Simulation summary

- molybdenum nickel silicide (MoNi₂Si₃) [Pmc2₁, No. 26]: optPBE-vdW energy of formation -0.39 eV/atom
- Co₂AgCu₃Ca₄O₄S₄ [C222, No. 21]: BEEF-vdW (remark: doubtful: it includes the strain energy of another functional's geometry) energy of formation -1.32 eV/atom
- NbSn2PtTe4Se4 [P2/m]: rev-vdW-DF2 energy of formation -0.30 eV/atom
- Y3AuZn2 [P-3m1]: PBEsol energy of formation -0.53 eV/atom
- RaCuB2O5 [C2]: r2SCAN energy of formation -2.37 eV/atom
- MnFeAu₄Pd₃ intermetallic [Cm, No. 8]: PBEsol energy of formation -0.09 eV/atom
- zirconium titanium cobalt silicide (ZrTi₅Co₄Si₆) [Amm2, No. 38]: HSE06 energy of formation -0.68 eV/atom
- palladium platinum nickel germanide (PdPt₂NiGe₂) [P3m1, No. 156]: HSE06 (remark: doubtful: it includes the strain energy of another functional's geometry) energy of formation -0.49 eV/atom
- ordered GaSe₀.₇₅S₀.₂₅ [C2/m, No. 12], two-dimensional crystal, 1-layer: MACE-MPA-0+D3(BJ) (machine-learned potential) energy of formation -0.57 eV/atom
- Al₂GaBN₄ [I-4, No. 82]: WC (remark: doubtful: it includes the strain energy of another functional's geometry) energy of formation -1.01 eV/atom
- LaV₆Sn₆ intermetallic [P6/mmm, No. 191]: PBEsol energy of formation -0.25 eV/atom
- Cd3Zn2Te5 [Cm]: PBEsol energy of formation -0.38 eV/atom
- rutile MgF₂ [P4₂/mnm, No. 136]: PET-MAD-S 1.6 (machine-learned potential) energy of formation -3.86 eV/atom; vs lab value: formation enthalpy -1113 kJ/mol (298 K)
- scandium hafnium germanide (ScHfGe₄) [Amm2, No. 38]: r2SCAN energy of formation -0.55 eV/atom
- LaPtSiGe [Amm2]: PBEsol energy of formation -1.02 eV/atom
- AlCdSbSe [R3m, No. 160]: PET-OMAD-S (machine-learned potential) energy of formation -0.38 eV/atom
- PbCsI₂Cl [Pmn2₁, No. 31]: PET-MAD-S 1.6 (machine-learned potential) energy of formation -1.50 eV/atom
- TiRe₃Pd₁₀Cu₂ intermetallic [Pmmm, No. 47]: PBEsol energy of formation 0.13 eV/atom
- Co₅Al₃Ga₃ intermetallic [Imm2, No. 44]: OFR2 (remark: doubtful: it includes the strain energy of another functional's geometry) energy of formation -0.42 eV/atom
- CrPt₃ intermetallic [P6₃/mmc, No. 194]: r2SCAN+rVV10 energy of formation -0.24 eV/atom
- Ba₃Pd₂Cu₂ intermetallic [C2/m, No. 12]: PET-OMat-S (machine-learned potential) energy of formation -0.30 eV/atom
- GaBAl₃N₅ [Cm, No. 8]: MS-B86bl energy of formation -0.93 eV/atom
- Co₇Cu intermetallic [Imm2, No. 44]: PBEsol energy of formation 0.05 eV/atom
- lanthanum yttrium scandium oxide (LaY₂ScO₆) [Cm, No. 8]: SevenNet-0 (machine-learned potential) energy of formation -3.47 eV/atom
- MgBe2Hg9S6Te6 [Cm]: PBEsol energy of formation -0.27 eV/atom
- tantalum palladium antimonide (TaPd₉Sb₂) [P4/mmm, No. 123]: MS-B86bl (remark: doubtful: it includes the strain energy of another functional's geometry) energy of formation -0.45 eV/atom
- barium nickel sulfide (Ba₃NiS₄) [R-3c, No. 167]: PBEsol energy of formation -1.62 eV/atom
- nickel tin antimonide (Ni₂SnSb) [Pbcm, No. 57]: HSE06 (remark: doubtful: it includes the strain energy of another functional's geometry) energy of formation -0.33 eV/atom
- ordered Ta₂Ge₀.₅Si₀.₅ [P4/mcc, No. 124]: r2SCAN+SOC (remark: doubtful: it includes the strain energy of another functional's geometry) energy of formation -0.49 eV/atom
- VMo₄ intermetallic [C2/m, No. 12]: r2SCAN energy of formation -0.08 eV/atom
- AlGa₆BN₄As₄ [P1, No. 1]: MS-PBEl (remark: doubtful: it includes the strain energy of another functional's geometry) energy of formation -0.10 eV/atom
- Hf3Co2Si2Ge [Cmc21]: r2SCAN energy of formation -0.74 eV/atom